First-principles data

Crystal & Case & Method & Aluminum-27 nuclear quadrupole coupling eQV_zz/h [MHz] & Local spin population from Voronoi analysis [electrons] \\
\hline
AlN & pair made of the N self-interstitial and the N self-interstitial (N_i–N_i), charge +1, spin 1/2, about C1 symmetry, nucleus: Al with 4 N at 1.87 to 1.88 Å, 2.66 Å from the atom with the most spin & PBEsol on HSE06 geometries & 4.95 & 0.008 \\